Simulation summary

tetragonal Hf-Ti-Al compound HfTi2Al5 (space group I4/mmm, No. 139) was studied in linear response in r2SCAN, where its electron-phonon coupling parameter λ_el-ph equals 0.32.
Within linear response in r2SCAN, rhombohedral Zr5In2C3 (zirconium indium carbide) (space group R-3m, No. 166) is found to have an electron-phonon coupling parameter λ_el-ph of 0.204.
MgNi6ZnN2 (space group Fm-3m) was studied in linear response in r2SCAN, where its electron-phonon coupling parameter λ_el-ph equals 1.10.
Within linear response in r2SCAN, hcp Mg (space group P63/mmc) is found to have an electron-phonon coupling parameter λ_el-ph of 0.23. Experimentally, it has an electron–phonon coupling constant of 0.35 (recommended thermodynamic lambda).
Within linear response in r2SCAN, tetragonal ZrTaN (zirconium tantalum nitride) (space group P4/nmm, No. 129) is found to have an electron-phonon coupling parameter λ_el-ph of 0.52.
Within linear response in r2SCAN, tetragonal TiVN (titanium vanadium nitride) (space group P4/nmm, No. 129) is found to have an electron-phonon coupling parameter λ_el-ph of 0.33.
rock-salt titanium(IV) carbide (spin-orbit: if heavy) was studied in linear response in r2SCAN, where its electron-phonon coupling parameter λ_el-ph equals 0.21.
Y2Mg3Zn3 (space group R3m) was studied in linear response in r2SCAN, where its electron-phonon coupling parameter λ_el-ph equals 0.30.